DFT results

- SnSi6C7 (R3m), +2.4% uniaxial strain along [0001]: DFT (PBEsol) mean lateral strain ε_lat -0.237 %
- tetragonal Al3PAs2 (I-4m2, No. 119), +3.6% uniaxial strain along [001]: DFT (PBE) mean lateral strain ε_lat -1.090 %
- tetragonal ordered Sn0.1Si0.4Ge0.5 (I-4, No. 82), +1.6% uniaxial strain along [001]: r2SCAN meta-GGA mean lateral strain ε_lat -0.412 %
- hcp hafnium, +2% uniaxial strain along [11-20]: r2SCAN meta-GGA mean lateral strain ε_lat -0.549 %
- Cr2O3 (R-3c), -0.75% uniaxial strain along [0001]: DFT (PBEsol) mean lateral strain ε_lat 0.320 %
- Li2MnF6 (P-31c), +3% uniaxial strain along [0001]: DFT (PBE) mean lateral strain ε_lat -0.451 %
- trigonal AlGaNP (P3m1, No. 156), +3% uniaxial strain along [0001]: DFT (PBEsol) mean lateral strain ε_lat -0.585 %
- tetragonal InSc2YN4 (I-4m2, No. 119), +1.6% uniaxial strain along [110]: DFT (PBEsol) mean lateral strain ε_lat -0.345 %
- rhombohedral magnesium metastannate (R32, No. 155), +2.4% uniaxial strain along [11-20]: DFT (PBEsol) mean lateral strain ε_lat -0.663 %
- hexagonal magnesium telluride (P63mc, No. 186), +1% uniaxial strain along [11-20]: DFT (PBEsol) mean lateral strain ε_lat -0.364 %
- tetragonal Nb2HfN3 (I4/mmm, No. 139), +1% uniaxial strain along [001]: DFT (PBEsol) mean lateral strain ε_lat -0.135 %
- SnGe3Si8 (P3m1), +2% uniaxial strain along [0001]: DFT (PBE) mean lateral strain ε_lat -0.336 %
- BaZrIn6 (P4/mmm), +1% uniaxial strain along [001]: DFT (PBEsol) mean lateral strain ε_lat -0.292 %
- rhombohedral ordered CdS0.5Te0.5 (R3m, No. 160), +1% uniaxial strain along [1-100]: DFT (PBEsol) mean lateral strain ε_lat -0.353 %
- rhombohedral ordered Sn0.2Si0.3Ge0.5 (R3m, No. 160), +0.75% uniaxial strain along [0001]: DFT (PBE) mean lateral strain ε_lat -0.129 %
- Zr2SSe2Te (P3m1), +1% uniaxial strain along [1-100]: PBE+D3(BJ) mean lateral strain ε_lat -0.331 %
- WMo3Se2Te6 (P3m1), +1.5% uniaxial strain along [1-100]: rev-vdW-DF2 mean lateral strain ε_lat -0.300 %
- trigonal ordered PtS0.5Se1.5 (P3m1, No. 156), +2.4% uniaxial strain along [11-20]: PBE+D3(BJ) mean lateral strain ε_lat -0.898 %
- chalcopyrite copper aluminum ditelluride, -2.4% uniaxial strain along [110]: DFT (PBE) mean lateral strain ε_lat 0.678 %
- h-boron nitride (P63/mmc, No. 194), +1.2% uniaxial strain along [11-20]: rev-vdW-DF2 mean lateral strain ε_lat -0.106 %
- rhombohedral copper gallium oxide (R3m, No. 160), +0.75% uniaxial strain along [11-20]: DFT (PBEsol) mean lateral strain ε_lat -0.334 %
- trigonal Al3P2As (P3m1, No. 156), -0.5% uniaxial strain along [0001]: DFT (PBE) mean lateral strain ε_lat 0.096 %
- trigonal ordered Sn0.125Si0.875C (P3m1, No. 156), -3% uniaxial strain along [11-20]: DFT (PBE) mean lateral strain ε_lat 0.440 %
- tetragonal AlCoRuNb (P4mm, No. 99), +1% uniaxial strain along [001]: DFT (PBEsol) mean lateral strain ε_lat -0.332 %